DFT results

Within WC, a (10-11)-oriented Y2Pd4Sn surface (#166) (11.6 Å thick layer) is found to have a work function of 3.1 eV. The (010) surface of SnTiO3 (P21/m) (3.7 Å film) was studied in MS1 (remark: doubtful: it includes the strain energy of another functional's geometry), where its surface energy equals 0.3 J/m2. A 2D form of ordered GaTe0.5S0.5 (#186) (1 ML) was studied in HSE06+D3(BJ), where its calculated band gap equals 1.8 eV. A (10-10)-oriented slab of Pt (≈10 Å thick, Pt → Ag substitution at the outermost Pt sites) was studied in PBEsol, where its mean distance to the nearest neighbour equals 2.685 Å, its height between the outermost atoms equals 7.278 Å and its distance from a replaced site to the nearest atom of the rest of the film equals 2.788 Å.